Compound; Space group; Theory; C11 [GPa]; C12 [GPa]; C13 [GPa]; C33 [GPa]; C44 [GPa]
ZrAu5Sb; P4/mmm; PET-MAD-S 1.6 (machine-learned potential); 100.0; 101.4; 90.21; 129.6; 15.54